HSE run on Rh8CoNi in P2/m finished: calculated electronic band gap = 0.0 eV
HSE run on V5Al2 in C2/m, monoclinic, (100)-oriented surface, 9.1 Å film finished: calculated electronic band gap = 0.0 eV
HSE06+D3 run on Y2CI2 in P-3m1, trigonal, two-dimensional structure, 1 layer finished: calculated electronic band gap = 1.2 eV
r2SCAN+rVV10 run on ScTaCo2Bi2 in Pmn21, orthorhombic, (100)-oriented surface, 8.6 Å film finished: calculated electronic band gap = 0.2 eV
GGA-PBEsol run on ordered CuIn0.5Al0.5Te2 in I-4, tetragonal finished: calculated electronic band gap = 0.5 eV
HSE run on Nb6WPt in I4/mmm, tetragonal, (100)-oriented surface, 6.9 Å film finished: calculated electronic band gap = 0.0 eV
r²SCAN run on Pd3Cu2In in Cmmm, orthorhombic finished: calculated electronic band gap = 0.0 eV
r2SCAN+SOC run on W2RuIr4Cu in P3m1, trigonal, (11-20)-oriented surface, 6.8 Å film finished: calculated electronic band gap = 0.0 eV
HSE run on η-Mn3N2 in I4/mmm, tetragonal, (110)-oriented surface, 5.9 Å film (remark: not the ground state) finished: calculated electronic band gap = 0.0 eV
HSE run on Cs2KMoBr4Cl2 in I4/mmm, tetragonal finished: calculated electronic band gap = 3.4 eV
HSE run on IrF3 in R-3c, rhombohedral finished: calculated electronic band gap = 3.1 eV
HSEsol run on ordered Bi2S1.5Se1.5 in Pmc21, orthorhombic, (010)-oriented surface, 11.5 Å film finished: calculated electronic band gap = 2.0 eV
HSE06@PBE run on MgZn2S3 in I-4m2, (100) surface, 3.8 Å film finished: calculated electronic band gap = 4.1 eV
HSE03 run on GaAlBAs3 in Imm2 finished: calculated electronic band gap = 1.2 eV
optB88-vdW run on TiPtCuAl in F-43m, (110) surface, 4.3 Å film finished: calculated electronic band gap = 0.0 eV
DFT-LDA run on PdAg2GaF6 in P-1, triclinic, (110)-oriented surface, 9.7 Å film finished: calculated electronic band gap = 0.0 eV
r2SCAN+rVV10 run on CaBi2O4 in R-3m, rhombohedral, two-dimensional structure, 2 layers finished: calculated electronic band gap = 2.6 eV
HSE run on Cs2HgF4 in I4/mmm, tetragonal, (001)-oriented surface, 21.4 Å film finished: calculated electronic band gap = 3.8 eV
GGA-PBEsol run on Ti3Co4Zn in C2/m, monoclinic finished: calculated electronic band gap = 0.0 eV
HSE run on Au3Ag5 in I-4m2, tetragonal, (100)-oriented surface, 10.2 Å film finished: calculated electronic band gap = 0.0 eV
GGA-PBEsol run on Al3B2As5 in I-4m2, tetragonal, (100)-oriented surface, 5.6 Å film finished: calculated electronic band gap = 0.0 eV
HISS run on ordered Cd0.25Zn0.75Se0.75Te0.25 in P3m1, trigonal, (11-20)-oriented surface, 8.2 Å film finished: calculated electronic band gap = 2.8 eV
r2SCAN+SOC run on Ag2Zn2AlGaSe6 in P1 finished: calculated electronic band gap = 0.7 eV
SCAN+rVV10 run on InSb, (110) film, about 8 Å thick, with N for the outermost Sb finished: calculated electronic band gap = 0.0 eV
HSE run on Rh3Cu7 in C2/m finished: calculated electronic band gap = 0.0 eV
GGA-PBEsol run on Ir2NiGe4, (001)-oriented film, about 11 Å thick (on the ordered crystal's own axes), with Pt for the outermost Ir finished: calculated electronic band gap = 0.0 eV
HSE run on Sc5SiTe4 in I4/m, tetragonal, (100)-oriented surface, 4.5 Å film finished: calculated electronic band gap = 0.0 eV
HISS+SOC run on Cs2TiClBr5 in I4mm, tetragonal, (100)-oriented surface, 3.7 Å film finished: calculated electronic band gap = 3.5 eV
r²SCAN run on Sr2HfS4 in Pbam, (100) surface, 10.9 Å film finished: calculated electronic band gap = 1.9 eV
MVS run on Rb2Cu2ZrS4 in C2/m, (010) surface, 5.7 Å film finished: calculated electronic band gap = 1.0 eV
vdW-DF3-opt2 run on Ag4Zn in C2/m, monoclinic finished: calculated electronic band gap = 0.0 eV
DFT-LDA run on GaAl3BAs5 in R3m, rhombohedral finished: calculated electronic band gap = 0.2 eV